At the DD-r2SCANH level, InGaZnO4 in R3m, No. 160 (at a pressure of 2.5 GPa) shows a calculated band gap of 4.11 eV. Experimentally, InGaZnO4 (R-3m) at ambient pressure has a band gap of 3.5 eV (single crystal).
At the r2SCAN+SOC level, Fr2MgZnI6 in P-3m1, No. 164 shows a formation energy per atom of -1.39 eV per atom.
According to HSE06, Ca3Sc4O9 in R3 has a calculated minimum direct band gap of 5.786 eV.
According to DD-r2SCANH, RbGaC2O6 in R-3 has a calculated minimum direct band gap of 9.237 eV.
At the PET-OMat-S (machine-learned potential) level, ScAg2Al3 in P6/mmm, No. 191 shows a stiffness matrix element C44 of 48.52 GPa, a Poisson's ratio (Voigt–Reuss–Hill average) of 0.266, a polycrystalline longitudinal elastic wave velocity vl of 5.482 km s⁻¹, a speed of sound (shear waves, polycrystal) of 3.096 km s⁻¹ and a θD from the mean sound velocity of 389.2 K.
According to HSE06, PdAg3 in I4/mmm, No. 139 (remark: without LO-TO splitting) has a highest Γ-point phonon frequency of 175 cm^-1.
According to r2SCAN, Pd3Cu5 in Cmmm (+2.4% uniaxial strain along [001]) (remark: without LO-TO splitting) has a highest Γ-point phonon frequency of 242 cm^-1.
According to r2SCAN, BaSb2B2O7 in R32, No. 155 has a formation energy per atom of -2.27 eV per atom.
According to RS-DDH, PbGe2S6 in Fdd2, No. 43 (remark: doubtful: the result may owe much to the strain of another method's geometry) has a calculated minimum direct band gap of 1.395 eV.
At the optB86b-vdW level, CaZn2Si in R-3m, No. 166 shows a volume of 19.9 A^3/atom.
At the r2SCAN level, WRu2Pd in P4/mmm shows a ρ_calc of 14.35 g/cc, an average nearest-neighbor distance of 2.702 Å, a unit-cell parameter a of 3.907 Å, a unit-cell parameter c of 3.734 Å and an average distance from the Pd site to its 12 nearest neighbors of 2.722 Å.
According to AM05, CaLa2AlO in P4/mmm, No. 123 has a volume of 24.0 A^3/atom.
At the WC level, B2PAs in P-4m2, No. 115 (at a pressure of 16 GPa) shows a calculated band gap of 0.94 eV.
At the r2SCAN level, CoIn4 in Pm-3m shows a volume of 24.3 A^3/atom.
According to GFN1-xTB (tight binding), ordered Ge0.25Si0.75 in P-6m2, No. 187 has a volume of 22.6 A^3/atom.
At the r2SCAN+D3(BJ) level, SeS2 in C2, No. 5 (+1% uniaxial strain parallel to [010]) shows a total energy per atom referenced to zero strain of 0.021 meV atom⁻¹ and a uniaxial stress σ (positive in tension) of 0.074 GPa.